{"compound": "Na2SrSnSe4", "space_group": "I-42m", "system": "(100) surface", "method": "r²SCAN+rVV10", "γ_surf [J/m2]": 0.38}
{"compound": "Ge1 Mn1 O6 Te1", "space_group": "P321, no. 150", "method": "HSE06+D3", "largest atom-resolved magnetic moment [Bohr magnetons]": 4.18, "μ_0M_s [T]": 0.00, "FM stabilisation energy against the most favourable competing order [meV per magnetic atom]": -7}
{"compound": "Fe2TiO5 (ferric titanate)", "space_group": "C2/c, no. 15", "method": "r²SCAN+U", "largest atom-resolved magnetic moment [Bohr magnetons]": 3.84, "μ_0M_s [T]": 0.00, "FM stabilisation energy against the most favourable competing order [meV per magnetic atom]": -151}
{"compound": "Cr2 Mo4 O9", "space_group": "P-3c1, no. 165", "method": "r²SCAN+U", "bulk modulus B0 [GPa]": 207}
{"compound": "VNiSb", "space_group": "P63/mmc", "method": "DFT (r2SCAN)", "net spin moment [μ_B/atom]": 0.00}
{"compound": "Co1 Fe1 Pd3 Sn4 Ti4", "space_group": "P42mc, no. 105", "method": "DFT (r2SCAN)", "shear modulus [GPa]": 57, "modulus of elasticity [GPa]": 149}
{"compound": "K2NiAs2", "space_group": "Cmcm", "system": "(100) surface, no spin", "method": "DFT (r2SCAN)", "γ_surf [J/m2]": 0.37}
{"compound": "K3LaBi2Se6", "space_group": "C2/m", "method": "hybrid DFT (HSE06)", "calculated Eg [eV]": 2.69}
{"compound": "Ag2 Ge1 Mg1 S4", "space_group": "Pc, no. 7", "method": "hybrid DFT (HSE06)", "calculated Eg [eV]": 2.57}
{"compound": "Bi1 Mo1 O5 Sm1", "space_group": "P4/mmm, no. 123", "method": "r²SCAN+rVV10", "formation energy from the elements [eV atom⁻¹]": -2.27}
{"compound": "Fe5 Sn1", "space_group": "Cmmm, no. 65", "method": "DFT (r2SCAN)", "calculated Eg [eV]": 0.00}
{"compound": "Ba1 Hg1 Na1 Sb1 (112)", "space_group": "P4/nmm, no. 129", "method": "DFT (r2SCAN)", "γ_surf [J/m2]": 0.43}
{"compound": "Co3 Ni1", "space_group": "Pm-3m, no. 221", "method": "DFT (r2SCAN)", "shear modulus [GPa]": 87, "modulus of elasticity [GPa]": 230}
{"compound": "HfTe2 (hafnium ditelluride)", "space_group": "Fd-3m, no. 227", "method": "r²SCAN+rVV10", "formation energy from the elements [eV atom⁻¹]": -0.96}
{"compound": "Ga1 N4 Sb1 Zn2", "space_group": "I-4, no. 82", "method": "AFQMC on cohesion (with the RPA's size correction)", "auxiliary-field QMC cohesive energy E_coh [eV atom⁻¹]": 3.65, "fraction of the cohesive energy due to electron correlation [%]": 58}
{"compound": "Al1 Ir1 Mn2", "space_group": "Pmmn, no. 59", "method": "DFT (r2SCAN)", "calculated Eg [eV]": 0.00}
{"compound": "Co3 Fe1 Rh4 Si4", "space_group": "Pm, no. 6", "method": "DFT (r2SCAN)", "shear modulus [GPa]": 78, "modulus of elasticity [GPa]": 210}
{"compound": "Cr3 Fe3 P1 Si2", "space_group": "P-62m, no. 189", "method": "DFT (r2SCAN)", "shear modulus [GPa]": 122, "modulus of elasticity [GPa]": 291}
{"compound": "pyrochlore Bi2Tc2O7", "method": "r²SCAN+rVV10, by a search for non-collinear orders", "net magnetic moment (non-collinear calculation) [μB per formula unit]": 0.00}
{"compound": "C3 Ir1 Zn4", "space_group": "P-3m1, no. 164", "method": "DFT (r2SCAN)", "volume per atom [A^3/atom]": 13.5}
{"compound": "Pd1 Si1 Sr1 (100)", "space_group": "P213, no. 198", "method": "DFT (r2SCAN)", "E_vac − EF [eV]": 3.23}
{"compound": "Ba4 H6 La1 O9 Ti5", "space_group": "R3m, no. 160", "method": "DFT (r2SCAN)", "volume per atom [A^3/atom]": 13.2}
{"compound": "Mo5O14Cl2", "space_group": "Cm", "method": "r²SCAN+rVV10", "crystallographic density Dx [g/cm^3]": 4.21, "E_coh [eV atom⁻¹]": 5.42}
{"compound": "Fe5 Sn7", "space_group": "I4mm, no. 107", "method": "PBEsol+DMFT at 600 K with a fixed double counting, paramagnetic", "DMFT gap in the paramagnetic phase [eV]": 0.0, "DMFT mass enhancement 1/Z": 3.35, "DMFT Sommerfeld coefficient per mole of formula units [mJ/(mol K²)]": 127.1, "maximum DMFT instantaneous local moment √⟨m_z²⟩ [Bohr magnetons]": 2.22, "DMFT long-time local moment along one axis in the paramagnetic state, maximum over sites [Bohr magnetons]": 1.60}
{"compound": "Ba3RhSe5", "space_group": "P63/mcm", "method": "DFT (r2SCAN)", "volume per atom [A^3/atom]": 28.3}
{"compound": "Ca2Al2O5 (dicalcium aluminate)", "space_group": "Ima2, no. 46", "method": "AFQMC on the volume (with the RPA's size correction)", "B0 (AFQMC) [GPa]": 152, "V0 (AFQMC) [A^3/atom]": 11.34, "relative change in cell volume on going from DFT to auxiliary-field QMC [%]": 0.5}
{"compound": "Ca4 Ni1 O2 S5 Zn2", "space_group": "C2/m, no. 12", "method": "DFT (r2SCAN)", "crystallographic density Dx [g/cm^3]": 3.40, "E_compound − E_competing phases [meV per atom]": 176, "E_coh [eV atom⁻¹]": 4.40, "density of states at the Fermi level [per eV per atom]": 0.24}
{"compound": "Cu2 O5 Ru1", "space_group": "P21, no. 4", "method": "DFT (r2SCAN)", "volume per atom [A^3/atom]": 10.6}
{"compound": "Au1 In1 O4 Zn2 (10-14)", "space_group": "R-3m, no. 166", "method": "DFT (r2SCAN)", "E_vac − EF [eV]": 4.95}
{"compound": "Cu1 Mg4 O5", "space_group": "I4/m, no. 87", "method": "r²SCAN+U", "formation energy from the elements [eV atom⁻¹]": -2.56}
{"compound": "Bi2 Cu2 O5", "space_group": "Iba2, no. 45", "method": "r²SCAN+rVV10", "formation energy from the elements [eV atom⁻¹]": -1.08}
{"compound": "Ba1 Bi1 F1 S2", "space_group": "Aem2, no. 39", "method": "DD-r²SCANH with spin-orbit coupling", "smallest vertical gap relative to the band gap Eg, both from DD-r2SCANH [eV]": 0.05}